Compound  Space group  Case  Theory  Remark  Result
IGZO (InGaZnO4)  No. 10  Zn antisite on the Ga site next to a Ga antisite on the Zn site, ordered-cation model, N↑ − N↓ equivalent to 1 μB at q = +1 and 0 μB at q = 0, q = 0 not in its lowest-energy configuration but a metastable one  r2SCAN  one charge would lose its carrier to a band; such values missed their lab check  effective phonon frequency ħΩ for charge state +1 in the +1/0 configuration coordinate diagram 28 meV; E_rel (q = 0, from the q = +1 geometry) 0.41 eV; electron–phonon coupling strength (Huang–Rhys factor) in charge state 0, from the geometry of charge state +1 7.9; effective phonon frequency ħΩ for charge state 0 in the +1/0 configuration coordinate diagram 34 meV; emission linewidth at 0 K for electron capture by the +1 charge state 0.37 eV
monoclinic hafnia  No. 14  O vacancy next to the Hf vacancy, O site with 3 Hf ligands, mean bond length 2.08 Å, net spin moment 1 μB when the charge is -1 and 0 μB when it is -2  r2SCAN  one charge is never the lowest (negative U); such values missed their lab check  effective phonon frequency ħΩ for charge state -1 in the -1/-2 configuration coordinate diagram 26 meV; E_rel (q = -2, from the q = -1 geometry) 1.45 eV; electron–phonon coupling strength (Huang–Rhys factor) in charge state -2, from the geometry of charge state -1 42; effective phonon frequency ħΩ for charge state -2 in the -1/-2 configuration coordinate diagram 30 meV; emission linewidth at 0 K for electron capture by the -1 charge state 0.58 eV
HfSiO4  I41/amd  Fe on Hf's site, net spin 7 μB at charge +1 and 6 μB at charge 0, in a metastable form at charge +1  HSE06  the spin is unsure; such values missed their lab check  effective phonon frequency ħΩ for charge state +1 in the +1/0 configuration coordinate diagram 27 meV; E_rel (q = 0, from the q = +1 geometry) 1.22 eV; electron–phonon coupling strength (Huang–Rhys factor) in charge state 0, from the geometry of charge state +1 31; effective phonon frequency ħΩ for charge state 0 in the +1/0 configuration coordinate diagram 33 meV; emission linewidth at 0 K for electron capture by the +1 charge state 0.56 eV
β-silicon nitride  -  interstitial O next to a P substitutional on Si, spin-polarized, total moment 0 μB at charge state +1 and 1 μB at charge state 0, not the lowest-energy structure but a metastable one at charge state +1  r2SCAN  it has rearranged away from the named sites; the pair isn't bound at some charges; one vibration describes it poorly; one charge would lose its carrier to a band; such values missed their lab check  effective phonon frequency ħΩ for charge state +1 in the +1/0 configuration coordinate diagram 75 meV; electron–phonon coupling strength (Huang–Rhys factor) in charge state 0, from the geometry of charge state +1 97; effective phonon frequency ħΩ for charge state 0 in the +1/0 configuration coordinate diagram 38 meV; emission linewidth at 0 K for electron capture by the +1 charge state 0.88 eV